DFT results

Within PBEsol, a (100)-oriented BaCO₃ surface (C2/m) (film thickness 6.7 Å) is found to have a mean distance to the closest neighbouring atom of 1.553 Å, a separation of the film's two opposite outermost atomic planes of 5.386 Å and a smallest interatomic separation of 1.258 Å. A slab cut parallel to the (001) plane of Cu (thickness ≈ 14 Å, Ru substituted for the outermost Cu) was studied in PBEsol, where its mean distance to the closest neighbouring atom equals 2.516 Å, its thickness t measured between outermost atomic centres equals 12.89 Å and its nearest-neighbour separation between a substitutional atom and the host film equals 2.638 Å. a (100)-oriented Tl₂ZnGeSe₄ surface (I4̄2m) (film thickness 7.9 Å) was studied in PBEsol, where its mean distance to the closest neighbouring atom equals 2.592 Å, its separation of the film's two opposite outermost atomic planes equals 6.520 Å and its smallest interatomic separation equals 2.355 Å. a (110)-oriented intermetallic MgLiBi surface (F4̄3m) (film thickness 9.2 Å) was studied in PBEsol (remark: doubtful: the cells may differ in a second way, such as a distortion that only some of them made, so their differences needn't come from the stated change), where its mean distance to the closest neighbouring atom equals 2.820 Å, its separation of the film's two opposite outermost atomic planes equals 7.937 Å and its smallest interatomic separation equals 2.785 Å. a (112̄0)-oriented SnGeSeTe surface (R3m) (film thickness 4.2 Å) was studied in PBEsol, where its mean distance to the closest neighbouring atom equals 2.658 Å, its separation of the film's two opposite outermost atomic planes equals 2.126 Å and its smallest interatomic separation equals 2.554 Å. Within PBEsol, a (010)-oriented TiSiN₂O surface (Cc) (film thickness 5.8 Å) is found to have a mean distance to the closest neighbouring atom of 1.688 Å, a separation of the film's two opposite outermost atomic planes of 5.479 Å and a smallest interatomic separation of 1.612 Å. Within PBEsol, a (111)-oriented CaF2-type NiSi₂ surface (film thickness 6.2 Å) is found to have a mean distance to the closest neighbouring atom of 2.309 Å, a separation of the film's two opposite outermost atomic planes of 4.393 Å and a smallest interatomic separation of 2.306 Å. The (112̄0) face of niobium tungsten carbide (NbWC) (P3m1) (film thickness 4.6 Å) was studied in PBEsol, where its mean distance to the closest neighbouring atom equals 2.071 Å, its separation of the film's two opposite outermost atomic planes equals 3.067 Å and its smallest interatomic separation equals 2.036 Å. Within PBE, a (112̄0)-oriented CuPt-ordered Ga₂PAs surface (R3m) (film thickness 6.0 Å) is found to have a mean distance to the closest neighbouring atom of 2.394 Å, a separation of the film's two opposite outermost atomic planes of 4.564 Å and a smallest interatomic separation of 2.345 Å. A (001) film of PaC2 (about 9 Å thick, with Si for the outermost C) was studied in PBEsol, where its mean distance to the closest neighbouring atom equals 1.922 Å, its thickness t measured between outermost atomic centres equals 8.996 Å and its nearest-neighbour separation between a substitutional atom and the host film equals 1.883 Å. A slab cut parallel to the (101̄0) plane of Ti (thickness ≈ 10 Å, Nb substituted for the outermost Ti) was studied in PBEsol, where its mean distance to the closest neighbouring atom equals 2.727 Å, its thickness t measured between outermost atomic centres equals 7.460 Å and its nearest-neighbour separation between a substitutional atom and the host film equals 2.726 Å. Within PBEsol, a slab cut parallel to the (110) plane of intermetallic FePt (thickness ≈ 8 Å, Ni substituted for the outermost Fe) is found to have a mean distance to the closest neighbouring atom of 2.534 Å, a thickness t measured between outermost atomic centres of 5.594 Å and a nearest-neighbour separation between a substitutional atom and the host film of 2.511 Å. The (100) face of zirconium nickel silicide (ZrNiSi₂) (Pmn2₁) (film thickness 5.8 Å) was studied in PBE, where its mean distance to the closest neighbouring atom equals 2.453 Å, its separation of the film's two opposite outermost atomic planes equals 4.162 Å and its smallest interatomic separation equals 2.307 Å. Within PBEsol, the (101) face of titanium antimonide (TiSb₂) (I4/mcm) (film thickness 10.8 Å) is found to have a mean distance to the closest neighbouring atom of 2.791 Å, a separation of the film's two opposite outermost atomic planes of 9.401 Å and a smallest interatomic separation of 2.742 Å. Within PBEsol, the (010) face of yttrium aluminum tin silicide (Y₂Al₃SnSi) (Cm) (film thickness 4.1 Å) is found to have a mean distance to the closest neighbouring atom of 2.712 Å, a separation of the film's two opposite outermost atomic planes of 3.460 Å and a smallest interatomic separation of 2.538 Å. Within LDA, a (001)-oriented intermetallic CuAl₅ surface (P2/m) (film thickness 6.7 Å) is found to have a mean distance to the closest neighbouring atom of 2.709 Å, a separation of the film's two opposite outermost atomic planes of 4.662 Å and a smallest interatomic separation of 2.649 Å.